Relaxed structures from a DFT study of Ga on Si's site near the interface of Si3N4 on the polar faces of GaN

They can include metastable forms and reference structures, such as a clean host or a free molecule. Learned potentials proposed many of the starting structures, and made any amorphous part.

A periodic cell (Ga76H21N146Si49, charge -1), relaxed in r2SCAN:
292
Lattice="11.4786 0 0 -0.4415 11.4701 0 -0.2932 -0.2245 23.9293" pbc="T T T"
H 7.242 10.268 0.056
N 10.206 1.182 0.506
N 0.065 6.564 0.538
N 9.213 4.346 0.711
N 7.048 1.916 0.818
N 3.917 2.636 0.821
N 0.81 3.499 0.846
N 6.147 4.921 0.76
N 10.572 9.589 0.796
N 4.344 11.079 0.823
N 1.724 0.389 0.878
N 3.093 5.725 0.865
N 8.33 7.308 0.941
N 5.294 8.038 0.923
N 2.2 8.815 0.851
N 7.447 10.363 1.041
Ga 8.792 2.45 1.276
Ga 1.814 6.984 1.347
Ga 10.162 7.787 1.337
Ga 9.264 10.924 1.332
Ga 0.438 1.63 1.394
Ga 5.742 3.117 1.423
Ga 2.633 4.022 1.437
Ga 10.995 4.822 1.413
Ga 7.873 5.519 1.448
Ga 4.782 6.222 1.414
Ga 0.872 10.134 1.397
Ga 6.57 0.235 1.484
Ga 3.404 0.86 1.491
Ga 3.944 9.304 1.507
Ga 7.034 8.572 1.575
N 8.822 2.477 3.294
N 10.995 4.802 3.339
N 1.716 7.06 3.345
N 10.131 7.818 3.312
N 9.243 10.908 3.317
N 6.558 0.174 3.431
N 3.496 0.924 3.433
N 0.38 1.712 3.365
N 5.681 3.232 3.379
N 2.599 3.969 3.393
N 7.895 5.521 3.378
N 4.837 6.291 3.387
N 3.932 9.343 3.427
N 0.834 10.096 3.376
N 7.024 8.588 3.482
Ga 1.701 0.42 4.004
Ga 10.113 1.208 4.008
Ga 7.04 1.975 3.978
Ga 3.925 2.713 4.037
Ga 0.829 3.486 3.999
Ga 9.235 4.246 3.983
Ga 6.125 5.008 4.021
Ga 3.044 5.779 3.971
Ga -0.029 6.576 4.01
Ga 8.376 7.308 4.013
Ga 2.14 8.833 4.021
Ga 10.551 9.616 3.984
Ga 7.481 10.401 4.021
Ga 5.25 8.06 4.062
Ga 4.367 11.134 4.073
N 7.019 1.982 5.945
N 9.226 4.269 5.936
N 3.028 5.799 5.941
N 10.538 9.638 5.946
N 1.696 0.447 5.974
N 10.102 1.215 5.971
N 3.911 2.738 5.984
N 0.817 3.504 5.956
N 6.125 5.028 5.963
N -0.058 6.576 5.96
N 8.356 7.337 5.957
N 5.235 8.091 5.996
N 2.137 8.868 5.971
N 7.466 10.408 5.972
N 4.353 11.154 6.013
Ga 6.571 0.204 6.608
Ga 3.452 0.96 6.627
Ga 0.388 1.726 6.632
Ga 8.775 2.491 6.596
Ga 5.683 3.241 6.594
Ga 2.582 4.021 6.597
Ga 10.988 4.787 6.594
Ga 7.896 5.55 6.563
Ga 4.79 6.296 6.596
Ga 1.716 7.082 6.591
Ga 10.112 7.871 6.609
Ga 7.015 8.618 6.577
Ga 3.898 9.365 6.614
Ga 0.816 10.142 6.632
Ga 9.228 10.903 6.623
N 8.758 2.513 8.547
N 5.665 3.252 8.54
N 10.985 4.809 8.546
N 7.88 5.583 8.496
N 4.783 6.307 8.541
N 1.704 7.108 8.53
N 6.998 8.641 8.518
N 3.88 9.372 8.549
N 6.547 0.208 8.566
N 3.439 0.98 8.579
N 0.384 1.737 8.603
N 2.566 4.034 8.55
N 10.106 7.918 8.559
N 0.811 10.158 8.601
N 9.218 10.92 8.581
Ga 9.198 4.322 9.138
Ga 6.129 5.036 9.145
Ga 8.332 7.369 9.131
Ga 5.231 8.109 9.131
Ga 10.081 1.24 9.208
Ga 6.989 1.996 9.192
Ga 3.89 2.769 9.203
Ga 0.819 3.529 9.238
Ga 2.999 5.821 9.181
Ga -0.059 6.62 9.158
Ga 2.126 8.872 9.239
Ga 7.445 10.411 9.192
Ga 4.313 11.155 9.175
Ga 1.701 0.452 9.294
Ga 10.544 9.692 9.309
N 8.331 7.41 11.043
N 10.043 1.27 11.145
N 3.875 2.798 11.148
N 9.174 4.384 11.059
N 6.132 5.026 11.086
N 2.977 5.842 11.113
N -0.076 6.672 11.079
N 5.233 8.105 11.059
N 4.264 11.125 11.105
N 6.974 1.999 11.157
N 0.791 3.554 11.225
N 2.126 8.86 11.193
N 7.424 10.427 11.152
N 1.703 0.448 11.274
N 10.543 9.771 11.342
Ga 4.776 6.306 11.633
Ga 6.468 0.182 11.705
Ga 8.758 2.605 11.702
Ga 10.936 4.904 11.669
Ga 7.846 5.669 11.742
Ga 6.988 8.625 11.709
Ga 3.478 1.002 11.841
Ga 5.644 3.269 11.754
Ga 10.066 7.93 11.77
Ga 3.908 9.32 11.766
Ga 0.334 1.735 11.855
Ga 2.563 4.09 11.875
Ga 1.661 7.082 11.854
Ga 9.111 11.029 11.893
Ga 0.923 10.123 12.063
H 3.757 1.198 13.402
H 0.193 1.542 13.388
N 6.088 0.037 13.528
N 8.936 3.004 13.546
N 4.973 6.194 13.502
N 10.749 5.259 13.592
N 6.956 8.356 13.596
N 2.84 4.386 13.732
N 8.037 5.838 13.666
N 9.95 7.874 13.671
N 4.011 8.741 13.739
N 5.51 3.235 13.833
N 1.373 7.156 13.775
N 8.994 0.021 13.949
H -0.072 4.58 14.017
N 1.538 9.816 14.017
H 6.468 3.523 14.07
Si 9.114 4.629 14.095
H 4.205 9.671 14.138
Si 8.35 7.493 14.213
Si 5.442 7.682 14.162
Si 4.433 4.793 14.258
Si -0.255 6.887 14.295
H 0.39 2.683 14.426
Si 5.576 1.419 14.486
H 9.29 11.002 14.514
Si 2.379 8.331 14.573
Si 6.918 11.218 14.644
Si 8.81 1.753 14.693
N 0.483 3.433 15.115
N 7.214 1.453 15.224
Si 2.084 4.003 15.22
Si 0.833 10.584 15.306
N 1.453 0.811 15.486
N 4.562 0.623 15.741
N 10.606 10.655 15.724
N 3.281 2.856 15.767
N 9.168 4.36 15.757
N 5.635 7.707 15.828
N 10.051 1.85 15.903
N 8.409 7.96 15.945
N 4.521 5.061 15.952
N -0.447 6.83 16.031
N 6.509 10.279 16
Si 2.954 1.28 16.163
Si 10.565 3.466 16.168
Si -0.156 0.815 16.307
N 2.845 7.951 16.259
H 9.024 5.146 16.377
N 1.84 5.281 16.392
Si 6.915 8.641 16.487
H 6.591 2.559 16.706
Si 4.476 3.575 16.783
Si 5.058 11.04 16.785
N 1.206 9.97 16.922
Si 9.787 7.662 16.953
Si 3.337 5.586 17.145
Si 4.603 8.033 17.14
Si 0.414 5.765 17.168
N 5.909 2.945 17.372
N 4.092 9.751 17.411
Si -0.429 10.223 17.365
N 11.05 4.171 17.617
Si 2.469 9.117 17.584
H 6.908 5.891 17.749
N 2.628 1.356 17.835
N -0.122 0.37 18.02
N 10.264 8.94 18.031
N 6.3 0.467 18.055
N 3.513 4.067 18.129
N 9.453 6.445 18.098
N 6.281 8.475 18.104
H 2.069 0.616 18.24
N 4.059 6.717 18.19
N 0.616 6.745 18.593
Si 7.992 5.943 18.736
Si 5.938 1.943 18.758
Si 2.825 2.701 18.849
Si 10.113 3.824 19.083
Ga 6.072 10.509 19.163
N 9.726 2.166 19.272
N 8.466 4.435 19.372
Si 10.606 6.481 19.422
N 2.17 8.779 19.405
Si 10.437 0.606 19.518
H 8.777 2.147 19.642
N 4.268 2.044 19.744
Si 6.464 8.004 19.782
Si 10.136 9.319 19.793
N 9.197 10.674 19.809
Si 4.256 6.158 19.864
Si 1.625 7.202 19.954
N 1.62 2.946 20.06
N -0.43 4.908 20.065
N 4.438 10.649 20.122
N 6.608 2.578 20.224
N 5.434 4.835 20.184
N 7.507 6.719 20.221
N 2.571 5.77 20.283
N 9.919 7.721 20.374
N 6.96 9.489 20.358
N 2.327 0.228 20.497
Si 7.179 4.212 20.455
N 4.89 7.688 20.511
Si 4.017 0.507 20.643
Si 1.233 4.574 20.628
Si 5.043 3.251 20.733
Si 1.789 9.955 20.702
N 0.089 9.763 20.803
Si 1.3 1.484 21.105
Si 4.524 9.258 21.178
N 11.165 0.906 21.259
H -0.27 10.6 21.277
Si 8.723 7.255 21.492
N 0.74 7.248 21.57
H 0.251 8.152 21.576
Si 7.35 9.902 21.934
N 3.008 9.607 22.039
N 7.386 4.293 22.205
N 8.449 0.116 22.275
N 4.243 0.834 22.35
N 0.838 4.715 22.335
N 4.578 3.484 22.357
N 9.6 5.898 22.354
Si 9.898 1.147 22.538
N 8.201 8.518 22.474
N 5.548 9.892 22.513
N 1.792 2.196 22.596
N 10.152 2.943 22.565
H 5.418 6.022 22.563
Si -0.118 6.127 22.633
H 7.715 0.594 22.815
Si 9.013 4.307 22.862
Si 5.796 4.652 22.942
Si 3.517 2.257 23.03
Si 0.442 3.241 23.047
Si 4.099 10.735 23.015
H 10.216 9.35 23.702
H 5.059 7.905 23.836
H 2.001 8.642 23.758
H 7.987 7.336 23.859

A periodic cell (Ga76H21N146Si49, net moment 1 μB), relaxed in r2SCAN:
292
Lattice="11.4786 0 0 -0.4415 11.4701 0 -0.2932 -0.2245 23.9293" pbc="T T T"
H 7.284 10.253 0.042
N 10.211 1.172 0.502
N 0.072 6.555 0.541
N 9.219 4.338 0.708
N 7.053 1.91 0.804
N 3.92 2.629 0.815
N 0.814 3.492 0.849
N 6.152 4.913 0.757
N 10.579 9.581 0.796
N 4.361 11.07 0.814
N 1.731 0.379 0.865
N 3.099 5.718 0.855
N 8.337 7.302 0.937
N 5.301 8.031 0.918
N 2.205 8.808 0.855
N 7.458 10.355 1.031
Ga 8.79 2.447 1.287
Ga 10.169 7.782 1.345
Ga 9.272 10.913 1.342
Ga 0.448 1.62 1.399
Ga 5.748 3.109 1.425
Ga 2.64 4.02 1.443
Ga 10.999 4.814 1.421
Ga 4.785 6.216 1.418
Ga 1.823 6.978 1.355
Ga 0.88 10.128 1.402
Ga 6.584 0.229 1.484
Ga 3.409 0.851 1.49
Ga 7.876 5.512 1.451
Ga 3.95 9.295 1.508
Ga 7.038 8.567 1.575
N 8.826 2.473 3.293
N 10.998 4.798 3.341
N 1.721 7.056 3.346
N 10.135 7.815 3.312
N 9.249 10.905 3.318
N 6.565 0.171 3.426
N 3.501 0.919 3.427
N 0.385 1.707 3.363
N 5.686 3.228 3.376
N 2.604 3.966 3.394
N 7.899 5.518 3.376
N 4.841 6.287 3.386
N 3.937 9.34 3.425
N 0.839 10.093 3.376
N 7.029 8.585 3.478
Ga 1.706 0.417 4.009
Ga 10.118 1.206 4.012
Ga 7.043 1.971 3.983
Ga 3.929 2.709 4.037
Ga 0.834 3.482 4.002
Ga 9.238 4.244 3.987
Ga 6.129 5.005 4.022
Ga 3.048 5.776 3.978
Ga -0.024 6.573 4.015
Ga 8.38 7.306 4.016
Ga 2.146 8.831 4.023
Ga 10.557 9.613 3.989
Ga 7.486 10.397 4.024
Ga 5.255 8.056 4.063
Ga 4.373 11.13 4.072
N 7.023 1.983 5.945
N 9.229 4.27 5.937
N 3.031 5.8 5.944
N 10.542 9.639 5.947
N 1.699 0.448 5.975
N 10.106 1.217 5.972
N 3.914 2.738 5.983
N 0.82 3.504 5.957
N 6.128 5.028 5.962
N -0.055 6.576 5.961
N 8.36 7.338 5.957
N 5.239 8.091 5.994
N 2.14 8.869 5.971
N 7.47 10.408 5.972
N 4.357 11.155 6.011
Ga 6.574 0.204 6.608
Ga 3.456 0.962 6.627
Ga 0.392 1.727 6.634
Ga 8.778 2.492 6.598
Ga 5.686 3.242 6.594
Ga 2.585 4.022 6.598
Ga 10.991 4.788 6.597
Ga 7.898 5.551 6.564
Ga 4.793 6.297 6.597
Ga 1.718 7.083 6.593
Ga 10.115 7.871 6.611
Ga 7.018 8.617 6.577
Ga 3.901 9.365 6.613
Ga 0.82 10.143 6.634
Ga 9.232 10.904 6.623
N 8.76 2.518 8.549
N 5.666 3.256 8.54
N 10.986 4.814 8.548
N 7.882 5.587 8.497
N 4.784 6.311 8.542
N 1.704 7.113 8.533
N 6.999 8.643 8.518
N 3.881 9.375 8.549
N 6.549 0.212 8.565
N 3.44 0.985 8.579
N 0.387 1.741 8.606
N 2.566 4.038 8.551
N 10.107 7.922 8.561
N 0.814 10.164 8.605
N 9.22 10.924 8.581
Ga 9.2 4.327 9.139
Ga 6.131 5.042 9.142
Ga 8.333 7.374 9.131
Ga 5.232 8.113 9.13
Ga 10.082 1.245 9.206
Ga 6.99 2.001 9.191
Ga 3.891 2.776 9.198
Ga 0.819 3.535 9.239
Ga 2.999 5.826 9.18
Ga -0.059 6.624 9.16
Ga 2.127 8.876 9.239
Ga 7.447 10.413 9.186
Ga 4.315 11.158 9.166
Ga 1.703 0.458 9.295
Ga 10.545 9.696 9.306
N 8.331 7.418 11.045
N 10.044 1.279 11.145
N 3.875 2.809 11.147
N 9.173 4.392 11.062
N 6.132 5.035 11.084
N 2.974 5.849 11.114
N -0.078 6.68 11.083
N 5.233 8.112 11.061
N 7.426 10.431 11.146
N 4.262 11.131 11.097
N 6.973 2.005 11.158
N 0.788 3.562 11.228
N 2.124 8.867 11.197
N 1.709 0.459 11.288
N 10.544 9.779 11.344
Ga 4.775 6.312 11.628
Ga 6.47 0.184 11.691
Ga 8.756 2.612 11.7
Ga 10.934 4.913 11.671
Ga 7.845 5.678 11.738
Ga 6.987 8.633 11.707
Ga 3.49 1.014 11.819
Ga 5.647 3.281 11.75
Ga 10.065 7.939 11.77
Ga 3.907 9.327 11.76
Ga 0.332 1.746 11.857
Ga 2.559 4.098 11.871
Ga 1.659 7.088 11.854
Ga 9.11 11.036 11.881
Ga 0.919 10.132 12.058
H 3.855 1.241 13.395
H 0.186 1.553 13.391
N 6.07 0.011 13.51
N 8.929 3.015 13.547
N 4.964 6.199 13.5
N 10.743 5.274 13.6
N 6.951 8.366 13.6
N 2.83 4.39 13.733
N 8.032 5.85 13.667
N 9.945 7.89 13.677
N 4.004 8.746 13.739
N 5.497 3.247 13.824
N 1.369 7.164 13.781
N 8.976 0.032 13.943
H -0.077 4.596 14.019
N 1.53 9.823 14.031
H 6.453 3.522 14.079
Si 9.105 4.639 14.093
H 4.203 9.679 14.129
Si 8.345 7.502 14.21
Si 5.436 7.686 14.154
Si 4.426 4.795 14.251
Si -0.261 6.903 14.297
Si 5.517 1.406 14.43
H 0.373 2.695 14.415
H 9.266 11.005 14.5
Si 2.376 8.34 14.569
Si 6.898 11.224 14.626
Si 8.779 1.76 14.685
N 0.472 3.431 15.12
N 7.175 1.454 15.194
Si 2.072 4.007 15.216
Si 0.814 10.575 15.318
N 1.422 0.804 15.5
N 4.527 0.609 15.716
N 10.584 10.645 15.745
N 3.259 2.851 15.768
N 9.157 4.372 15.756
N 5.626 7.705 15.823
N 10.022 1.854 15.908
N 4.512 5.054 15.951
N -0.45 6.859 16.047
N 8.402 7.971 15.955
N 6.492 10.284 15.987
Si 2.933 1.275 16.157
Si 10.549 3.47 16.161
Si -0.187 0.817 16.293
N 2.84 7.971 16.261
H 9.014 5.159 16.374
N 1.836 5.284 16.397
Si 6.898 8.65 16.472
H 6.568 2.526 16.676
Si 4.472 3.561 16.769
Si 5.04 11.05 16.754
Si 9.769 7.667 16.964
N 1.182 9.966 16.951
Si 4.583 8.026 17.123
Si 3.337 5.567 17.153
Si 0.411 5.774 17.166
N 5.905 2.931 17.355
N 4.091 9.755 17.425
Si -0.448 10.228 17.376
N 11.037 4.175 17.613
Si 2.463 9.119 17.591
N 2.624 1.344 17.833
H 6.904 5.906 17.754
N -0.175 0.369 18.03
N 6.27 0.454 18.044
N 3.514 4.054 18.127
N 9.454 6.453 18.113
N 6.268 8.483 18.097
N 10.2 8.985 18.08
N 4.054 6.714 18.188
H 2.135 0.572 18.266
N 0.613 6.75 18.602
Si 5.934 1.934 18.741
Si 7.987 5.951 18.742
Si 2.825 2.691 18.842
Si 10.103 3.833 19.072
Ga 5.939 10.438 19.095
N 9.688 2.175 19.267
N 8.464 4.445 19.377
Si 10.614 6.45 19.427
N 2.167 8.77 19.419
Si 10.472 0.679 19.522
N 4.265 2.038 19.74
H 8.755 2.16 19.676
Si 6.502 8.04 19.774
Si 10.231 9.246 19.839
Si 4.278 6.162 19.858
Si 1.633 7.187 19.967
N 9.305 10.676 20.003
N 1.618 2.932 20.056
N -0.423 4.887 20.066
N 4.382 10.616 20.124
N 6.606 2.567 20.21
N 5.449 4.835 20.176
N 7.526 6.75 20.218
N 2.588 5.761 20.281
N 7.054 9.568 20.264
N 9.957 7.685 20.402
N 2.323 0.218 20.497
Si 7.182 4.191 20.455
N 4.923 7.708 20.503
Si 4.014 0.509 20.641
Si 1.244 4.562 20.635
Si 5.042 3.251 20.723
Si 1.818 9.946 20.716
N 0.114 9.751 20.847
Si 1.309 1.479 21.101
N 11.149 0.893 21.231
Si 4.483 9.238 21.19
H -0.245 10.579 21.329
Si 8.728 7.25 21.501
N 0.77 7.23 21.592
H 0.294 8.136 21.623
Si 7.344 9.931 21.894
N 2.998 9.592 22.066
N 7.39 4.282 22.2
N 8.431 0.142 22.263
N 4.245 0.829 22.342
N 4.575 3.48 22.345
N 0.843 4.703 22.335
N 9.603 5.893 22.359
N 8.205 8.55 22.429
N 5.558 9.894 22.463
Si 9.875 1.154 22.567
N 1.784 2.179 22.593
N 10.16 2.934 22.558
H 5.424 6.012 22.555
Si -0.107 6.116 22.65
H 7.696 0.613 22.809
Si 9.014 4.301 22.866
Si 5.797 4.643 22.943
Si 3.519 2.252 23.029
Si 4.115 10.737 23.015
Si 0.446 3.235 23.057
H 10.221 9.345 23.704
H 5.064 7.886 23.83
H 2.005 8.633 23.762
H 7.988 7.306 23.858

A periodic cell (Ga76H21N146Si49, charge +1), relaxed in r2SCAN:
292
Lattice="11.4786 0 0 -0.4415 11.4701 0 -0.2932 -0.2245 23.9293" pbc="T T T"
N 10.254 1.238 0.494
N 0.088 6.61 0.572
N 4.468 10.987 0.55
N 9.232 4.387 0.71
N 1.767 0.392 0.81
N 7.081 1.935 0.772
N 3.933 2.648 0.817
N 6.182 4.934 0.761
N 2.232 8.818 0.811
N 10.606 9.61 0.796
N 0.841 3.554 0.875
N 3.119 5.734 0.859
N 8.365 7.32 0.942
N 5.346 8.02 0.866
N 7.509 10.357 0.956
Ga 8.807 2.482 1.29
Ga 9.307 10.951 1.33
Ga 6.616 0.222 1.375
Ga 3.485 0.814 1.372
Ga 0.504 1.652 1.384
Ga 5.771 3.121 1.412
Ga 11.004 4.851 1.448
Ga 4.809 6.222 1.419
Ga 1.852 6.994 1.377
Ga 10.191 7.823 1.376
Ga 4.002 9.306 1.408
Ga 0.909 10.147 1.379
Ga 2.671 4.041 1.474
Ga 7.888 5.53 1.482
Ga 7.062 8.589 1.555
N 6.584 0.168 3.346
N 3.541 0.904 3.344
N 0.417 1.716 3.346
N 8.845 2.487 3.287
N 10.147 7.828 3.328
N 3.962 9.346 3.346
N 9.268 10.922 3.301
N 5.708 3.232 3.363
N 2.627 3.971 3.41
N 11.011 4.811 3.361
N 7.913 5.529 3.395
N 4.859 6.292 3.384
N 1.739 7.063 3.353
N 0.861 10.1 3.351
N 7.047 8.594 3.455
Ga 1.747 0.423 3.974
Ga 10.144 1.218 4
Ga 7.057 1.961 3.956
Ga 3.953 2.692 4.012
Ga 0.853 3.489 4.007
Ga 9.25 4.251 4.004
Ga 6.141 5.004 4.03
Ga 3.07 5.781 3.99
Ga -0.008 6.586 4.03
Ga 8.389 7.317 4.029
Ga 5.268 8.068 4.04
Ga 2.177 8.844 4
Ga 10.577 9.631 3.983
Ga 7.499 10.41 3.998
Ga 4.401 11.126 4.027
N 7.032 1.971 5.927
N 10.553 9.64 5.941
N 1.719 0.447 5.95
N 10.119 1.215 5.963
N 3.928 2.725 5.966
N 0.832 3.502 5.961
N 9.235 4.266 5.95
N 6.136 5.019 5.969
N 3.043 5.794 5.952
N -0.045 6.575 5.973
N 8.363 7.335 5.966
N 5.247 8.087 5.977
N 2.157 8.866 5.955
N 7.478 10.406 5.952
N 4.372 11.146 5.976
Ga 6.582 0.197 6.598
Ga 3.473 0.951 6.614
Ga 0.405 1.72 6.625
Ga 8.783 2.482 6.596
Ga 5.696 3.229 6.594
Ga 2.601 4.01 6.599
Ga 11 4.782 6.604
Ga 7.902 5.546 6.578
Ga 4.804 6.293 6.599
Ga 1.732 7.08 6.596
Ga 10.121 7.872 6.611
Ga 7.021 8.618 6.576
Ga 3.916 9.363 6.606
Ga 0.835 10.142 6.616
Ga 9.236 10.904 6.615
N 5.67 3.237 8.549
N 7.878 5.57 8.515
N 4.787 6.294 8.548
N 1.71 7.095 8.541
N 6.995 8.631 8.521
N 3.889 9.361 8.549
N 6.549 0.196 8.562
N 3.448 0.968 8.572
N 0.388 1.728 8.603
N 8.756 2.499 8.552
N 2.576 4.021 8.561
N 10.986 4.796 8.557
N 10.104 7.908 8.562
N 0.816 10.153 8.595
N 9.213 10.913 8.579
Ga 9.198 4.305 9.147
Ga 8.328 7.361 9.136
Ga 5.232 8.088 9.139
Ga 10.082 1.232 9.208
Ga 6.99 1.978 9.205
Ga 3.897 2.754 9.21
Ga 0.824 3.52 9.243
Ga 6.124 5.022 9.164
Ga 3.008 5.808 9.194
Ga -0.062 6.608 9.155
Ga 2.129 8.864 9.226
Ga 7.44 10.399 9.194
Ga 4.32 11.145 9.171
Ga 1.707 0.449 9.281
Ga 10.541 9.683 9.289
N 9.166 4.356 11.077
N 6.114 5.004 11.118
N 2.976 5.822 11.142
N -0.096 6.655 11.081
N 8.315 7.395 11.056
N 5.223 8.067 11.078
N 4.258 11.109 11.111
N 10.038 1.258 11.155
N 6.967 1.964 11.182
N 3.873 2.772 11.172
N 0.789 3.544 11.242
N 2.116 8.85 11.193
N 7.407 10.403 11.166
N 1.704 0.449 11.279
N 10.528 9.757 11.331
Ga 6.456 0.154 11.741
Ga 8.745 2.581 11.727
Ga 10.925 4.888 11.676
Ga 7.838 5.646 11.738
Ga 4.769 6.277 11.701
Ga 6.968 8.602 11.726
Ga 3.908 9.299 11.742
Ga 3.482 0.983 11.833
Ga 5.646 3.237 11.785
Ga 1.64 7.064 11.826
Ga 10.051 7.919 11.766
Ga 0.326 1.729 11.861
Ga 2.563 4.068 11.894
Ga 9.096 11.014 11.876
Ga 0.892 10.127 12.008
H 0.187 1.524 13.398
H 3.861 1.169 13.465
N 6.019 -0.086 13.565
N 8.88 2.978 13.586
N 10.725 5.243 13.614
N 4.945 6.149 13.603
N 6.919 8.329 13.628
N 8.014 5.819 13.666
N 9.92 7.868 13.678
N 3.998 8.719 13.745
N 2.864 4.3 13.768
N 1.334 7.169 13.757
N 5.496 3.163 13.856
N 8.935 0.008 13.972
H -0.09 4.572 14.032
N 1.475 9.861 13.986
H 6.46 3.394 14.124
Si 9.077 4.608 14.11
H 4.214 9.666 14.101
Si 8.322 7.463 14.207
Si 5.433 7.65 14.22
Si 4.47 4.682 14.313
Si -0.29 6.881 14.294
Si 2.322 8.394 14.448
Si 5.446 1.285 14.52
H 0.326 2.652 14.454
H 9.236 10.984 14.514
Si 8.717 1.727 14.732
Si 6.87 11.151 14.662
N 0.448 3.396 15.148
N 7.122 1.372 15.25
Si 2.069 3.913 15.219
Si 0.747 10.599 15.278
N 1.381 0.798 15.55
N 10.53 10.653 15.732
N 3.247 2.734 15.81
N 9.131 4.371 15.78
N 4.513 0.41 15.917
N 5.621 7.675 15.949
N 8.366 7.89 15.94
N 9.973 1.861 15.962
N 4.579 4.868 16.036
N 6.5 10.174 16.015
N 11.01 6.847 16.058
N 2.787 8.16 16.145
Si 10.526 3.482 16.192
Si -0.239 0.819 16.333
Si 2.9 1.178 16.277
N 1.839 5.294 16.333
H 8.956 5.15 16.4
Si 6.943 8.596 16.606
Si 4.425 3.38 16.898
Si 4.31 7.901 16.942
N 1.135 10.011 16.938
H 6.35 2.167 17.005
Si 9.71 7.61 16.958
Si 5.192 10.926 16.956
Si 3.318 5.393 17.142
Si 0.427 5.79 17.155
Si -0.515 10.215 17.35
Si 2.397 9.165 17.535
N 5.608 2.481 17.636
N 11.023 4.23 17.633
N 4.172 9.529 17.777
N 2.46 1.361 17.92
H 6.755 6.067 17.983
N 10.155 8.956 18.02
N 6.667 0.281 18.108
N 11.191 0.312 18.072
N 3.386 4.018 18.149
N 3.914 6.669 18.068
N 9.349 6.452 18.155
H 1.889 0.636 18.328
N 6.925 8.711 18.342
N 0.6 6.832 18.602
H 8.739 2.142 18.739
Si 2.627 2.732 18.907
Si 7.881 6.054 18.924
Si 5.694 1.38 19.045
Ga 7.28 10.52 18.95
Si 10.044 3.904 19.095
N 9.621 2.224 19.244
N 8.36 4.466 19.396
Si 10.568 6.514 19.39
N 2.241 8.904 19.393
Si 10.329 0.694 19.563
N 4.74 -0.153 19.717
Si 10.054 9.29 19.741
Si 4.236 6.177 19.75
N 8.967 10.674 19.84
Si 6.402 8.161 19.939
Si 4.019 9.49 19.882
N 3.907 2.249 19.959
N 1.343 3.03 20.024
Si 1.603 7.241 20.001
N 5.41 4.884 20.13
N 10.963 4.987 20.087
N 4.756 7.833 20.177
N 6.381 2.437 20.319
N 2.542 5.824 20.275
N 7.469 6.919 20.418
N 9.939 7.738 20.363
N 2.094 0.346 20.546
Si 7.154 3.952 20.458
Si 1.141 4.651 20.642
Si 3.745 0.716 20.72
Si 4.904 3.357 20.722
N 6.389 9.783 20.701
N -0.05 9.878 20.659
Si 1.636 10.118 20.679
Si 1.141 1.632 21.114
N 11.032 0.958 21.223
H -0.405 10.715 21.153
Si 8.767 7.381 21.539
N 3.17 9.826 21.538
N 0.743 7.376 21.604
H 0.182 8.226 21.57
Si 7.655 10.214 21.858
N 8.476 0.41 22.213
N 7.407 4.232 22.184
N 5.872 10.135 22.184
N 0.829 4.839 22.347
N 8.485 8.84 22.342
N 4.17 0.887 22.358
N 4.547 3.592 22.383
N 9.586 6.017 22.407
H 5.539 6.058 22.549
Si 9.904 1.322 22.594
N 1.754 2.302 22.572
N 10.214 3.069 22.572
H 7.676 0.818 22.711
Si -0.121 6.227 22.698
Si 4.249 10.734 22.682
Si 9.016 4.384 22.868
Si 5.829 4.667 22.948
Si 3.514 2.336 23.034
Si 0.47 3.37 23.095
H 1.962 8.575 23.718
H 10.203 9.356 23.706
H 5.104 7.814 23.775
H 8.026 7.202 23.86
H 7.095 9.964 23.892
